Calculated properties

- SeO [C2]: r2SCAN+rVV10 formation enthalpy -0.40 eV/atom
- Sc3AlN4 [Pmn21]: r²SCAN density 4.04 g/cm³, E_hull (compound itself excluded from the hull) 41 meV per atom, atomisation energy per atom 6.36 eV/atom
- NbFeNiAs [P42/mmc]: r2SCAN+rVV10 average volume per atom 13.5 A^3/atom
- NiFe2SnO6 [Pnnm]: r2SCAN+U density 5.75 g/cm³, E_hull (compound itself excluded from the hull) 71 meV per atom